Simulation summary

orthorhombic NbInSb (Fddd), 121Sb Mössbauer spectrum by r2SCAN => isomer shift against InSb (Sb) 0.13 mm/s, quadrupole coupling (Sb) 7.26 mm/s, field gradient Vzz (Sb) -16.6 ×10²¹ V/m², field gradient's asymmetry (Sb) 0.97